Calculated properties

The (010) surface of NbCuSn (space group Pnma) (7.8 Å film) was studied in r2SCAN, where its average DOS within approximately ±0.2 eV of the Fermi level equals 0.506 states/eV per atom.

A (10-10) thin film of Zr6Ga2Al (about 13 Å thick (on the ordered crystal's own axes)) was studied in LDA, where its average DOS within approximately ±0.2 eV of the Fermi level equals 1.436 states/eV per atom.

Within r2SCAN, In substituting for Mg in MgCo2B2 (space group I4/mmm) (1 in 5) is found to have a lattice parameter a of 3.454 Å, a cell parameter along the c axis of 8.145 Å, a mean distance between the dopant and its 16 nearest neighbours of 2.663 Å and a change in cell volume per atom of 1.093 %.

Zn substituting for Si in Ti5Si3 (space group P63/mcm) (1 in 18) was studied in r2SCAN, where its lattice parameter a equals 7.450 Å, its cell parameter along the c axis equals 5.122 Å, its mean distance between the dopant and its 11 nearest neighbours equals 2.735 Å and its change in cell volume per atom equals 0.318 %.

Sn substituting for Sb in half-Heusler MgPdSb (space group F-43m) (5% Sn) was studied in HSE06, where its average DOS within approximately ±0.4 eV of the Fermi level equals 0.328 states/eV per atom.

Within r2SCAN, S substituting for F in Rb2ZrF6 (space group P-3m1) (1 in 18) is found to have a total spin moment per cell of 1 μ_B and a max. atomic spin moment m_s of 0.711 μ_B.

Ge4C (space group R-3m) was studied in PET-MAD-S 1.6 (machine-learned potential) (remark: without LO-TO splitting), where its highest phonon wavenumber at q = 0 (without LO–TO splitting) equals 649 1/cm.

Within r2SCAN, tetragonal CsAuH3 (space group I4/mmm) is found to have a calculated lowest direct bandgap of 3.197 eV.

tetragonal FePt4Ni3 (100) (space group I4/mmm) (3.8 Å film) was studied in r2SCAN, where its average nearest-neighbor distance equals 2.537 Å, its film thickness t from the outermost nuclear positions equals 1.906 Å and its shortest interatomic distance equals 2.526 Å.

Within PET-MAD-S 1.6 (machine-learned potential), TaRu6Ga5 (space group Cmmm) (remark: without LO-TO splitting) is found to have a highest phonon wavenumber at q = 0 (without LO–TO splitting) of 242 1/cm.

monoclinic Ba2Ru3O10 (space group C2/m) was studied in PBEsol, where its E_form equals -1.62 eV/atom.

Within r2SCAN, hexagonal Zr3FeAl3Si2 (10-10) (space group P-62m) (11.4 Å film) is found to have a surface formation energy of 1.56 J m-2.

trigonal Ru2Rh (10-10) (space group P-3m1) (9.3 Å film) was studied in HSE06 (remark: doubtful: it includes the strain energy of another functional's geometry), where its surface formation energy equals 3.03 J m-2.

Within HSE12s, a neutral rhodium antisite on the tantalum site in tetragonal TaRuRh2 (space group P4/mmm) (32-atom cell) is found to have an average DOS within approximately ±0.4 eV of the Fermi level of 0.562 states/eV per atom.

cubic MgMnAu2 (110) (space group Fm-3m) (9.0 Å film) was studied in r2SCAN (remark: doubtful), where its average DOS within approximately ±0.2 eV of the Fermi level equals 0.420 states/eV per atom.

Within HSE12, orthorhombic Zr5TiZn6 (010) (space group Cmmm) (6.9 Å film) (remark: doubtful: it includes the strain energy of another functional's geometry) is found to have a surface formation energy of 1.92 J m-2.

Within r2SCAN+rVV10, an ultrathin sheet of monoclinic SnInS2Br (space group P21/m) (1 layer) is found to have an average nearest-neighbor distance of 2.497 Å, a distance between the outermost atomic planes of 6.473 Å, a lattice parameter a of 5.597 Å and a lattice parameter b of 7.721 Å.

Within MACE-MPA-0 (machine-learned potential), a nitrogen-on-sulfur substitution in rhombohedral AuGaS2 (space group R-3m) (1 in 14) is found to have a ΔE_sub of 1.78 eV.

Neutral interstitial hydrogen in tetragonal Nb5Ge2Sb (space group I4/mcm) (32-atom cell) was studied in HISS, where its average DOS within approximately ±0.4 eV of the Fermi level equals 0.420 states/eV per atom.

Fr2NiF4 (space group I4/mmm) was studied in PET-MAD-S 1.6 (machine-learned potential), where its mean atomic volume equals 24.9 Å^3/atom.

Within r2SCAN, hexagonal CoGa2Al6 (10-10) (space group P-62m) (5.9 Å film) is found to have an average DOS within approximately ±0.2 eV of the Fermi level of 0.455 states/eV per atom.

Within SCAN+rVV10, ZrIr6Al5 (space group Cmmm) (remark: doubtful: it includes the strain energy of another functional's geometry) is found to have an E_form of -1.10 eV/atom.

Within r2SCAN, Ni substituting for Al in MoAl12 (space group Im-3) (8.33% Ni) is found to have a lattice parameter a of 7.452 Å, a mean distance between the dopant and its 11 nearest neighbours of 2.726 Å and a change in cell volume per atom of -3.291 %.

Within HSEsol, a sheet of Hf2Sn3S9Se (space group Cm) (1 layer) is found to have an EA of 5.17 eV.

The neutral gallium vacancy (site 1 of 2) in orthorhombic InGa2AlAs4 (space group Pmm2) (32-atom cell, from the pure elements) was studied in PBEsol, where its ΔE_f equals 3.23 eV.

tetragonal SrTe3 (100) (space group P-421m) (11.6 Å film) was studied in PBEsol+D3(BJ), where its EA equals 4.20 eV.

Within PBEsol, a neutral C interstitial in Mo6CoPt (space group P4/mmm) (32-atom cell) is found to have an average DOS within approximately ±0.4 eV of the Fermi level of 0.940 states/eV per atom.

Within HSE06, the (101) surface of Pd5Ni (space group P4/mmm) (10.6 Å film) is found to have a calculated VBM–CBM gap of 0.00 eV.

tetragonal ScHf4Rh5 (101) (space group P4/mmm) (9.5 Å film) was studied in r2SCAN, where its workfunction equals 3.75 eV.

Within PBEsol, a zinc-on-manganese substitution in cubic MnAl (space group Pm-3m) (1 in 16) is found to have an average DOS within approximately ±0.4 eV of the Fermi level of 0.950 states/eV per atom, a spin polarisation near the Fermi level of -70.06 %, a total spin moment per cell of 26.67 μ_B and a max. atomic spin moment m_s of 2.314 μ_B.

Within vdW-DF-cx, a gold-on-titanium substitution (site 2 of 2) in Ni3Ti-type TiPd3 (1 in 12) is found to have an average DOS within approximately ±0.4 eV of the Fermi level of 0.432 states/eV per atom.

Within PBEsol, monoclinic GaTaO4 (100) (space group C2/m) (18.0 Å film) is found to have a surface formation energy of 1.86 J m-2.